Calculated properties

ordered W0.5Mo0.5N (P-6m2), P-6m2 ordering, 62% unlike pairs / PBEsol (remark: doubtful: it includes the strain energy of another functional's geometry) / relative energy vs. the P-6m2 ordering with 25% heteroatomic pairs 1.995 meV atom⁻¹
ordered Nb0.5Ta0.5N (Pmm2) / PET-MAD-S 1.6 (machine-learned potential) / relative energy vs. the P-6m2 ordering with 25% heteroatomic pairs -2.126 meV atom⁻¹
ordered Ta0.5Nb0.5C (P-6m2), P-6m2 ordering, 62% unlike pairs / rev-vdW-DF2 (remark: doubtful: it includes the strain energy of another functional's geometry) / relative energy vs. the P-6m2 ordering with 25% heteroatomic pairs 0.279 meV atom⁻¹
ordered Hf0.5Zr0.5N (P-6m2), P-6m2 ordering, 50% unlike pairs / PBE (remark: doubtful: it includes the strain energy of another functional's geometry) / relative energy vs. the P-6m2 ordering with 25% heteroatomic pairs -1.496 meV atom⁻¹